{"compound": "Sc₂Zn₂O₅", "space_group": "P2₁/c, monoclinic", "method": "DFT (r2SCAN)", "mean atomic volume [A^3/atom]": 11.8}
{"compound": "CuMn2WN4", "space_group": "I-4", "method": "DFT (r2SCAN)", "formation energy per atom [eV atom⁻¹]": -0.39}